Task: estimate the DFT-LDA result for the (001) Se1 Zn1 surface in P4_2/mnm (film thickness 12.0 Å).
Answer: electron affinity 3.89 eV
In experiments on Se1 Zn1 (F-43m), the electron affinity is 4.09 eV (approximate value).